First-principles data

magnesium-doped ZrO<sub>2</sub> in the polar Pca2_1 phase, Mg on 6.25% of cation sites with compensating V_O on 3.12% of O sites (ε<sub>xx</sub> = ε<sub>yy</sub> = -2% referred to the polar phase's (001) plane, this phase's own lowest-energy orientation, one SQS realization, Zr<sub>30</sub>Mg<sub>2</sub>O<sub>62</sub>) was studied in GGA-PBEsol (remark: not checked against measurements), where its relative phase energy with the monoclinic film taken as zero equals 16.9 meV per formula unit.